Calculated properties

formula  symmetry  case  theory  result
Cu2Ag2Al3  No. 1  -  LDA  mean atomic volume 14 Å³ per atom
In3GaN4  I-42m  neutral Ga interstitial, 32-atom cell  HSE06  calculated largest eigenvalue gap in the neighborhood of the Fermi level 0.500 eV; calculated energy gap between occupied and unoccupied states 0.000 eV
Ag13In2  No. 2  -  r2SCAN+SOC  electronic density of states near the Fermi level (within about 0.4 eV) 0.266 states/eV per atom
Ba4PtO6  R-3c  Fe substituting for Pt, 1 in 4  r2SCAN  lattice parameter a 10.22 Å; c-axis length 12.71 Å; ⟨d⟩ from the doped site to its 6 NNs 2.016 Å; ΔV_atom/V_atom -0.362 %
TaWMo2(010) surface  No. 44  4.5-Å-thick slab  r2SCAN  work function φ 4.5 eV
PdIn  No. 12  -  LDA  electronic density of states near the Fermi level (within about 0.4 eV) 0.371 states/eV per atom
Ti7Sn4  No. 166  -  r2SCAN  formation energy per atom -0.4 eV/atom
Sc2PbHfO6  No. 146  V_O× defect (site 2 of 2), 40-atom supercell, elemental reference states  PBEsol  formation energy 6.0 eV
In3Sn3Se8  No. 166  V_In× defect (6-fold site), supercell size: 28 atoms  PBEsol  electronic density of states near the Fermi level (within about 0.4 eV) 0.451 states/eV per atom
Ga8Al2AsPSb8  No. 8  -  PBEsol  formation energy per atom -0.1 eV/atom
IrIn2O6(001) surface  No. 58  13.1-Å-thick slab  PBEsol  electronic density of states near the Fermi level (within about 0.2 eV) 0.575 states/eV per atom
Mg3Zn5O8  No. 6  -  HSE06@PBE  calculated largest eigenvalue gap in the neighborhood of the Fermi level 3.115 eV; calculated energy gap between occupied and unoccupied states 3.115 eV